Calculated properties

| crystal | case | theory | remark | result |
|---|---|---|---|---|
| Si3H8* + Cl* → SiH3SiH2SiH2* + HCl* over Si/Ti-terminated C54-TiSi2(131), axes labelled so that a < b < c | - | rev-vdW-DF2 | this method missed its lab check; close to its periodic image, so may depend on the cell's size; a reactant or product has no intact minimum | activation energy E_a (reference: reactants adsorbed separately) 2.14 eV |
| the reaction Rh(acac)(cod)* + O* → Rh(acac)* + cyclo[CH(O)CH2CH2CHCHCH2CH2CH]* on Rh(111) precovered with 7.6 O per nm² | 1.57 nm² cell, acac: acetylacetonate, cod: 1,5-cyclooctadiene | r²SCAN+rVV10//rev-vdW-DF2 | the same calculation in rev-vdW-DF2 missed its lab check on clean surfaces' barriers; the layer rearranges into a higher form than its reference, and a lower one may exist; the layer has a lower arrangement that the search missed; the barrier may be too high, as the path starts above the reactants' lowest state; the search may have missed a lower arrangement of the layer; the barrier may be too low, as DFT didn't follow the whole path; DFT didn't follow the whole path; the slab's lower magnetic state isn't used | activation energy E_a (reference: reactants adsorbed separately) 3.94 eV |
| the reaction ZrI2* + H* → ZrI* + HI* on Al-terminated D023-ZrAl3(110) | - | optB88-vdW//rev-vdW-DF2 | the same calculation in rev-vdW-DF2 missed its lab check; the path's real top is probably higher; only an estimate, as no saddle converged; the top lies below the separated reactants or products | activation energy E_a (reference: reactants adsorbed separately) 1.94 eV |
| reaction Al(CH3CH(CH2)CH3)3Cl* + Co(tmeda)Cl* → Co(CH3CH(CH2)CH3)(tmeda)Cl* + Al(CH3CH(CH2)CH3)2Cl* on Al/Co-terminated CoAl(110) | tmeda: tetramethylethylenediamine | RPBE//rev-vdW-DF2 | only an estimate, as no saddle converged | activation energy E_a (reference: reactants adsorbed separately) 2.12 eV |
| the reaction H2* + Cl* → HCl* + H* on Si-terminated CoSi2(111) precovered with 9.9 Cl per nm² | 1.12 nm² cell | rev-vdW-DF2 | this method missed its lab check on clean surfaces' barriers; the surface itself rearranges; the layer rearranges into a lower form than its reference; the layer has a lower arrangement that the search missed; the barrier may be too high, as the path starts above the reactants' lowest state; may include a further rebuilding of the surface | activation energy E_a (reference: reactants adsorbed separately) 2.26 eV; reverse activation energy relative to the separately adsorbed products 2.37 eV |
| reaction Hf(N(CH3)2)3(Cp)* + H* → Hf(N(CH3)2)3* + CpH* on Hf/N-terminated HfN(100) | - | optB88-vdW//rev-vdW-DF2 | the same calculation in rev-vdW-DF2 missed its lab check; the path may rise further; only an estimate, as no saddle converged | activation energy E_a (reference: reactants adsorbed separately) 2.84 eV |
| RuCl2(CO)3* + H* → RuCl(CO)3* + HCl* on Al-terminated RuAl(100) with a H precoverage of 13.0 per nm² | simulation cell of 1.07 nm² in the surface plane | optB88-vdW//rev-vdW-DF2 | the same calculation in rev-vdW-DF2 missed its lab check on clean surfaces' barriers; the layer rearranges into a higher form than its reference, and a lower one may exist; it may split as it lands; only an estimate, as no saddle converged | activation energy E_a (reference: reactants adsorbed separately) 2.35 eV |
| the reaction Si2H6* + Cl* → SiH3SiH2* + HCl* on Ru(0001) precovered with 5.9 Cl per nm² | 1.02 nm² cell | optB88-vdW//rev-vdW-DF2 | the same calculation in rev-vdW-DF2 missed its lab check on clean surfaces' barriers; an adsorbate has partly split; it may split as it lands; the barrier may be too high, as the path starts above the reactants' lowest state; a lower path, on which other bonds change too, may exist; the barrier may be too low, as DFT didn't follow the whole path | activation energy E_a (reference: reactants adsorbed separately) 1.83 eV |
| cyclo[CCCH2CH2CCHCH2CH]_ad + O_ad → cyclo[CCCH2CH2CCCH2CH]_ad + OH_ad on the (100) surface of Ir | - | rev-vdW-DF2 | this method missed its lab check | activation energy E_a (reference: reactants adsorbed separately) 1.23 eV |
| the reaction SiH4* + Br* → SiH3* + HBr* on Si-terminated Mo3Si(110) precovered with 7.4 Br per nm² | 1.35 nm² cell | optB88-vdW//rev-vdW-DF2 | the same calculation in rev-vdW-DF2 missed its lab check on clean surfaces' barriers; the barrier may be too high, as the path starts above the reactants' lowest state; the layer rearranges into a higher form than its reference, and a lower one may exist; only an estimate, as no saddle converged | activation energy E_a (reference: reactants adsorbed separately) 3.59 eV |
| surface step NiCl2* + H* → NiCl* + HCl* on the Ni/Si-terminated NiSi(111) surface at a preadsorbed H coverage of 2.6 nm⁻² | simulation cell of 1.16 nm² in the surface plane | RPBE//rev-vdW-DF2 | the layer rearranges into a higher form than its reference, and a lower one may exist; it may split as it lands; the barrier may be too low, as DFT didn't follow the whole path | activation energy E_a (reference: reactants adsorbed separately) 1.09 eV |
| the reaction Si3H8* + F* → SiH3SiH2SiH2* + HF* on Si-terminated PtSi(011) (axes b < a < c) precovered with 5.1 F per nm² | 1.58 nm² cell | RPBE//rev-vdW-DF2 | it may split as it lands; the surface itself rearranges | activation energy E_a (reference: reactants adsorbed separately) 2.12 eV |
| reaction Al(C2H5)3Cl* + NiCl* → Al(C2H5)2Cl* + Ni(C2H5)Cl* on the Al-terminated Ni2Al3(10-11) surface | - | rev-vdW-DF2 | this method missed its lab check | activation energy E_a (reference: reactants adsorbed separately) 1.10 eV |
| the reaction NH2* + O* → NH* + OH* on Si-terminated HfSi(210) (axes b < c < a) | - | optB88-vdW//rev-vdW-DF2 | the same calculation in rev-vdW-DF2 missed its lab check | activation energy E_a (reference: reactants adsorbed separately) 1.37 eV |
| CH2CHCH* + O* → CHCHCH* + OH* step on the (111) surface of Pt | - | r²SCAN+rVV10//rev-vdW-DF2 | the same calculation in rev-vdW-DF2 missed its lab check | activation energy E_a (reference: reactants adsorbed separately) 1.45 eV |
| Si3H8_ads + I_ads → SiH3SiH2SiH2_ads + HI_ads on the Si termination of hexagonal MoSi2(10-11) | - | optB88-vdW//rev-vdW-DF2 | the same calculation in rev-vdW-DF2 missed its lab check; the surface itself rearranges; the barrier may be too low, as DFT didn't follow the whole path | activation energy E_a (reference: reactants adsorbed separately) 1.33 eV |
| reaction Ni(iPr-amd)2* + H* → Ni(iPr-amd)* + HiPr-amd* on Si-terminated NiSi2(111) | HiPr-amd: N,N'-diisopropylacetamidine, iPr-amd: N,N'-diisopropylacetamidinate | r²SCAN+rVV10//rev-vdW-DF2 | the same calculation in rev-vdW-DF2 missed its lab check; the path may rise further; only an estimate, as no saddle converged | activation energy E_a (reference: reactants adsorbed separately) 1.61 eV |
| reaction Al(CH3)2* + CuCl* → Al(CH3)2Cl* + Cu* on Al/Cu-terminated η2-CuAl(001) (axes b < c < a) | - | rev-vdW-DF2 | this method missed its lab check | activation energy E_a (reference: reactants adsorbed separately) 0.31 eV |
| step in which adsorbed Ti(CH3)Cl3 and adsorbed H react to give adsorbed TiCl3 and adsorbed CH4 on Si/Ti-terminated Ti5Si3(0001) | - | RPBE//rev-vdW-DF2 | the program warned about an electronic state; a much lower path may exist | activation energy E_a (reference: reactants adsorbed separately) 2.09 eV |
| surface step NiCl2* + H* ⟶ NiCl* + HCl* on NiAl(100) terminated by Al | - | r²SCAN+rVV10//rev-vdW-DF2 | the same calculation in rev-vdW-DF2 missed its lab check; freeing the products takes more than this barrier; only an estimate, as no saddle converged; a reactant or product has no intact minimum | activation energy E_a (reference: reactants adsorbed separately) 2.35 eV |
| the reaction Co(iPr-amd)2* + O* → Co(iPr-amd)* + CH3CH(CH3)NC(CH3)(O)NCH(CH3)CH3* on Co(0001) | iPr-amd: N,N'-diisopropylacetamidinate | r²SCAN+rVV10//rev-vdW-DF2 | the same calculation in rev-vdW-DF2 missed its lab check; its magnetic state may differ from rev-vdW-DF2's; close to its periodic image, so may depend on the cell's size; the barrier may be too low, as DFT didn't follow the whole path; the barrier may be far too high, as the path may not begin at the reactant's lowest pose; only an estimate, as no saddle converged | activation energy E_a (reference: reactants adsorbed separately) 2.51 eV |
| the reaction Me-amd* + O* → CH3NC(CH3)NCH2* + OH* on Cu(111) | Me-amd: N,N'-dimethylacetamidinate | RPBE//rev-vdW-DF2 | - | activation energy E_a (reference: reactants adsorbed separately) 0.97 eV |
| reaction Ti(CH3)2Cp2* + H* → Ti(CH3)Cp2* + CH4* on N/Ti-terminated TiN(100) | - | rev-vdW-DF2 | this method missed its lab check | activation energy E_a (reference: reactants adsorbed separately) 0.88 eV |
| Nb(CH3)3Cl2* + H* → Nb(CH3)3Cl* + HCl* on Si-terminated NbSi2(10-12) with a H precoverage of 9.8 per nm² | simulation cell of 1.53 nm² in the surface plane | RPBE//rev-vdW-DF2 | the layer rearranges into a higher form than its reference, and a lower one may exist; the barrier may be too low, as DFT didn't follow the whole path; DFT didn't follow the whole path | activation energy E_a (reference: reactants adsorbed separately) 1.46 eV |
| reaction H2O* + O* → 2 OH* on Ni-terminated δ-Ni2Si(100) (axes b < a < c) precovered with 15.3 Si per nm² | simulation cell of 1.05 nm² in the surface plane | r²SCAN+rVV10//rev-vdW-DF2 | the same calculation in rev-vdW-DF2 missed its lab check on clean surfaces' barriers; a lower minimum lies just before the saddle; the top lies below the separated reactants or products | activation energy E_a (reference: reactants adsorbed separately) -0.24 eV |
| the reaction MoO2Cl2* + Al* → MoO2Cl* + AlCl* on Mo(110) precovered with 14.3 Al per nm² | 1.12 nm² cell | r²SCAN+rVV10//rev-vdW-DF2 | the same calculation in rev-vdW-DF2 missed its lab check on clean surfaces' barriers; it may split as it lands; the barrier may be too low, as DFT didn't follow the whole path | activation energy E_a (reference: reactants adsorbed separately) 1.21 eV |
| reaction H2* + Cl* → HCl* + H* on Al-terminated Al3Ti(110) precovered with 11.4 Cl per nm² | simulation cell of 1.4 nm² in the surface plane | r²SCAN+rVV10//rev-vdW-DF2 | the same calculation in rev-vdW-DF2 missed its lab check on clean surfaces' barriers; the surface itself rearranges; an adsorbed state may be short-lived; the layer rearranges into a lower form than its reference; the layer has a lower arrangement that the search missed; the barrier may be far too high, as the path may not begin at the reactant's lowest pose; the layer rearranges into a higher form than its reference, and a lower one may exist; may include a further rebuilding of the surface; a lower path, on which other bonds change too, may exist; a lower path may have been missed | activation energy E_a (reference: reactants adsorbed separately) 2.49 eV |
| reaction MoBr4* + SiCl3* → MoBr3* + SiBrCl3* on the Si-terminated Mo5Si3(110) surface | - | r²SCAN+rVV10//rev-vdW-DF2 | the same calculation in rev-vdW-DF2 missed its lab check; the path's real top is probably higher; only an estimate, as no saddle converged | activation energy E_a (reference: reactants adsorbed separately) 1.02 eV |
| the reaction CuI* + H* → Cu* + HI* on Al/Cu-terminated θ-CuAl2(101) | - | RPBE//rev-vdW-DF2 | only an estimate, as no saddle converged | activation energy E_a (reference: reactants adsorbed separately) 1.59 eV |
| reaction of surface-bound MoNBr with one hydrogen adatom that leaves MoN and HBr adsorbed on the Mo/N-terminated (001) face of beta-phase Mo2N | - | RPBE//rev-vdW-DF2 | the path's real top is probably higher; only an estimate, as no saddle converged; the top lies below the separated reactants or products | activation energy E_a (reference: reactants adsorbed separately) 2.63 eV |
| the reaction Si3H8* + Cl* → SiH3SiH2SiH2* + HCl* on Si-terminated TaSi2(10-12) precovered with 7.9 Cl per nm² | 1.53 nm² cell | rev-vdW-DF2 | this method missed its lab check on clean surfaces' barriers; the surface itself rearranges; the layer rearranges into a lower form than its reference; an adsorbed state may be short-lived; it may split as it lands; the layer has a lower arrangement that the search missed; the barrier may be too high, as the path starts above the reactants' lowest state; the layer rearranges into a higher form than its reference, and a lower one may exist; may include a further rebuilding of the surface | activation energy E_a (reference: reactants adsorbed separately) 2.27 eV |
| Langmuir–Hinshelwood step WBr5* + AlH2* → WBr4* + AlH2Br* on W(110) | - | rev-vdW-DF2 | this method missed its lab check; the path may rise further; a much lower path may exist; only an estimate, as no saddle converged; further bonds break past the saddle | activation energy E_a (reference: reactants adsorbed separately) 3.70 eV |